hybrid DFT (HSE06) run on AlAuTe2 (I-42d), in the unit cell of AuGaTe2 finished: calculated smallest direct gap = 1.144 eV
DFT (PBEsol) run on Al2In2P3Sb (Pmm2) finished: incompressibility = 68 GPa
DFT (PBEsol) run on Al2KLiS4 (I-4) finished: atomic volume = 22.1 Å³/atom
DFT (r2SCAN) run on AsGeNi5 (P4/mmm) finished: electronic DOS in a window of about ±0.2 eV centered on the Fermi energy = 0.579 states/eV per atom
MS2 run on AgVZr (P4/nmm) finished: electronic DOS in a window of about ±0.2 eV centered on the Fermi energy = 0.855 states/eV per atom
DFT (LDA) run on BaBrClH (Pm), ε_biax = +1% in the (001) plane, all other strains zero finished: calculated VBM–CBM gap = 4.70 eV
SCAN+rVV10 run on Mg2STe (I-42d) finished: calculated VBM–CBM gap = 3.08 eV
DFT (PBEsol) run on Mg2Zn3S4Te (R3m) finished: Hill-averaged shear modulus G_H = 17.28 GPa, modulus of elasticity (Hill average) = 47.35 GPa, C11 = 94.41 GPa, C12 = 45.29 GPa, C13 = 37.51 GPa, C33 = 117.8 GPa
MS2 run on LaPSeSr (R3m), +0.8% (0001) biaxial strain finished: atomic volume = 29.6 Å³/atom
r²SCAN+D3(BJ)-ATM run on RbKAuBi (Ama2) finished: low-frequency dielectric constant = 13.0
DFT (r2SCAN) run on In3Al2AsSb4 (R3m), -0.5% biaxial strain in the (0001) plane finished: calculated VBM–CBM gap = 0.00 eV
DFT (PBEsol) run on CaMgO6Sn2 (R3) finished: atomic volume = 12.3 Å³/atom